PBE gives rhombohedral Sc₂RuBiO₆ (#146) (-0.75% biaxial strain parallel to (0001)) a density of states within about 0.2 eV of the Fermi level of 0.483 states/eV per atom, a spin polarisation near the Fermi level of -98.52 %, a largest spin moment on one atom of 0.598 μB, an energy relative to the unstrained cell of 1.018 meV/atom and a mean in-plane stress, positive in tension of -1.645 GPa. r2SCAN predicts that tetragonal MnNi₆Al (#123) has a density of states within about 0.2 eV of the Fermi level of 0.549 states/eV per atom, a spin polarisation near the Fermi level of -24.43 % and a largest spin moment on one atom of 3.645 μB. PBE+D3(BJ) predicts that hexagonal SnVS₄ (#187) has a density of states within about 0.2 eV of the Fermi level of 0.481 states/eV per atom, a spin polarisation near the Fermi level of -52.16 % and a largest spin moment on one atom of 0.659 μB. WC gives CoPd3Ge2Si2 (Pm) a density of states within about 0.2 eV of the Fermi level of 0.293 states/eV per atom. LAK gives trigonal PbIrPAs (#156) ((0001)-plane biaxial strain: +2%, cell clamped out of plane) a density of states within about 0.2 eV of the Fermi level of 0.392 states/eV per atom and a mean Fermi velocity of 6.433 10⁵ m/s. PBEsol predicts that trigonal CrMnPAs (#156) has a density of states within about 0.2 eV of the Fermi level of 0.796 states/eV per atom, a mean Fermi velocity of 2.941 10⁵ m/s, a spin polarisation near the Fermi level of 6.02 % and a largest spin moment on one atom of 2.075 μB. r2SCAN predicts that tetragonal AgCuIn₂ (#99) has a density of states within about 0.2 eV of the Fermi level of 0.372 states/eV per atom and a mean Fermi velocity of 10.21 10⁵ m/s. RPBE predicts that orthorhombic BaPbPdO₃ (#44) (P = 2.5 GPa) (remark: doubtful) has a density of states within about 0.2 eV of the Fermi level of 0.096 states/eV per atom. PBE predicts that Ru3Pt (P-6m2) (-1.5% biaxial strain in the (0001) plane, other dimensions held) has a density of states within about 0.2 eV of the Fermi level of 1.010 states/eV per atom. PBEsol predicts that MgHfZr2 (Pmm2) (at 6 GPa) has a density of states within about 0.2 eV of the Fermi level of 1.058 states/eV per atom. MS2 gives hexagonal TiReSe₄ (#187) (P = 2 GPa) a density of states within about 0.2 eV of the Fermi level of 0.664 states/eV per atom, a spin polarisation near the Fermi level of 10.69 % and a largest spin moment on one atom of 0.316 μB. rev-vdW-DF2 predicts that trigonal HfSnSe₂Te₂ (#156) (in the unit cell of HfPtSe₂Te₂) has a density of states within about 0.2 eV of the Fermi level of 0.236 states/eV per atom.